DFT-HSE06 predicts that In2Ga2P3As [Fmm2] has a calculated electronic band gap of 1.42 eV.
vdW-DF3-opt2 predicts that Au3Cu [I4/mmm] has a calculated electronic band gap of 0.00 eV. Experimentally, Au3Cu (ordered L1_2, Pm-3m) has a band gap of 0 eV (metallic, no gap).
DFT-PBEsol predicts that VNb3CN3 [P3m1] has a calculated electronic band gap of 0.00 eV.
DFT-r2SCAN predicts that Y4AgIn [P4/mmm] has a calculated electronic band gap of 0.00 eV.
PBEsol+SOC gives MgIr3 [Imm2] (under 3 GPa) a calculated electronic band gap of 0.00 eV.
r2SCAN+rVV10 gives MoAlO4 [Cmmm] (using the MoInO4 cell parameters) a calculated electronic band gap of 0.66 eV.
DFT (LDA) predicts that BaCa2Br6 [P-31m] (+1.2% [0001] uniaxial strain) has a calculated electronic band gap of 4.35 eV.
DFT-HSE06 gives SrGaAlSe4 [P4/nbm] a calculated electronic band gap of 2.76 eV.
optB86b-vdW predicts that Si2CGe [Pmm2] (-0.75% [010] uniaxial strain) has a calculated electronic band gap of 0.00 eV.
r2SCAN+D3(BJ)-ATM gives ScAgSe2 [R3m] (-1.5% [0001] uniaxial strain) a calculated electronic band gap of 1.22 eV.
DFT-HSE06 gives MgGa2TeSe3 [P1] a calculated electronic band gap of 2.59 eV.
DFT-HSE06 predicts that FeNiCu2 [I-4m2] has a calculated electronic band gap of 0.00 eV.